Measurements on Ga0.5Al0.5As (alloy, F-43m) at ambient pressure find a thermal conductivity of 11 W/(m K) (alloy). DFT (PBEsol) gives CuPt-ordered Ga$_{0.5}$Al$_{0.5}$As (R3m) (at 1.5 GPa) a lowest Γ-point phonon frequency excluding acoustic modes (imaginary reported as negative) of 60.72 cm-1, a lattice thermal conductivity (κ$_{xx}$ + κ$_{yy}$ + κ$_{zz}$)/3 at 300 K of 36.07 W/(m·K), a κ$_L$ perpendicular to c at 300 K of 37.31 W/(m·K), a κ$_L$,c(300 K) of 33.60 W/(m·K) and a κ$_l$,avg (300 K, no isotope scattering) of 36.52 W/(m·K).
DFT-LDA gives RbNaS (F-43m) a lowest Γ-point phonon frequency excluding acoustic modes (imaginary reported as negative) of 116.2 cm-1.